DFT results

Calculations on Si on Zn's site next to a vacancy of Zn in zinc-blende ZnS in F-43m (in the lowest form on its migration path) with r2SCAN (remark: not checked against measurements) yield a relaxation volume (charge 0) of -8.7 Å³.

With DD-r²SCAN, we obtain for a defect pair of a tin-for-indium substitution and a phosphorus vacancy in zinc-blende InP (in its lowest form at each charge) a relaxation volume (charge +2, Fermi level at the valence band top) of 6.6 Å³, a relaxation volume (charge +2, Fermi level at the conduction band bottom) of 34.7 Å³, a slope of the formation energy with tensile biaxial strain in the (001) plane (charge +2, Fermi level at the valence band top) of -27 meV/%, a slope of the formation energy with tensile strain under uniaxial stress along [110] (charge +2, Fermi level at the valence band top, minimum over orientations) of -14 meV/% and a slope of the formation energy with tensile strain under uniaxial stress along [110] (charge +2, Fermi level at the valence band top, maximum over orientations) of -12 meV/%.

Calculations on migration of the argon interstitial in RuO2 in P42/mnm, #136 (at the highest saddle for diffusion in three dimensions, Ar next to 4 Ru and 6 O, host O displaced off the lattice sites) with r2SCAN (remark: run without spin, though r2SCAN would give the crystal moments; rough, from a coarse k-mesh) yield a relaxation volume of 15.8 Å³.

Calculations on Ge on Ga's site next to interstitial N in wurtzite GaN in P63mc (in its lowest form at each charge) with DD-r²SCAN (remark: not checked against measurements) yield a relaxation volume (charge 0) of 10.8 Å³, a slope of the formation energy with tensile biaxial strain in the (001) plane (charge 0) of -235 meV/%, a slope of the formation energy with tensile strain under uniaxial stress along [100] (charge 0, minimum over orientations) of -116 meV/% and a slope of the formation energy with tensile strain under uniaxial stress along [100] (charge 0, maximum over orientations) of -5 meV/%.

Calculations on a defect pair of a fluorine-for-oxygen substitution and an oxygen vacancy in m-ZrO2 (in the lowest form on its migration path) with HSE06 (remark: a rival form or path lies close; not checked against measurements) yield a relaxation volume (charge +1, Fermi level at the valence band top) of -0.4 Å³ and a relaxation volume (charge +1, Fermi level at the conduction band bottom) of -1.0 Å³.

With HSEsol, we obtain for a defect pair of an aluminum-for-zinc substitution and a nitrogen-for-oxygen substitution in B4 ZnO (in its lowest form at each charge) (remark: the pair may not be bound; not checked against measurements) a relaxation volume (charge +1, Fermi level at the valence band top) of -0.6 Å³, a relaxation volume (charge +1, Fermi level at the conduction band bottom) of 1.7 Å³, a slope of the formation energy with tensile biaxial strain in the (001) plane (charge +1, Fermi level at the valence band top) of -50 meV/% and a slope of the formation energy with tensile strain under uniaxial stress along [100] (charge +1, Fermi level at the valence band top) of -14 meV/%.

With HSE06, we obtain for a defect pair of a nitrogen-for-oxygen substitution and a nitrogen-for-oxygen substitution in hafnon (HfSiO4) (in its lowest form at each charge) (remark: not checked against measurements) a relaxation volume (charge 0) of 1.7 Å³, a slope of the formation energy with tensile biaxial strain in the (001) plane (charge 0) of 33 meV/%, a slope of the formation energy with tensile strain under uniaxial stress along [100] (charge 0, minimum over orientations) of -10 meV/% and a slope of the formation energy with tensile strain under uniaxial stress along [100] (charge 0, maximum over orientations) of 42 meV/%.

With r2SCAN, we obtain for Ge on Y's site next to Zr on Y's site in cubic Y2O3 in Ia-3 (in its lowest form at each charge) (remark: not checked against measurements) a relaxation volume (charge -2, Fermi level at the valence band top) of 5.1 Å³, a relaxation volume (charge -2, Fermi level at the conduction band bottom) of -3.6 Å³, a slope of the formation energy with tensile biaxial strain in the (001) plane (charge -2, Fermi level at the valence band top, minimum over orientations) of -108 meV/%, a slope of the formation energy with tensile biaxial strain in the (001) plane (charge -2, Fermi level at the valence band top, maximum over orientations) of -3 meV/%, a slope of the formation energy with tensile strain under uniaxial stress along [110] (charge -2, Fermi level at the valence band top, minimum over orientations) of -54 meV/% and a slope of the formation energy with tensile strain under uniaxial stress along [110] (charge -2, Fermi level at the valence band top, maximum over orientations) of 51 meV/%.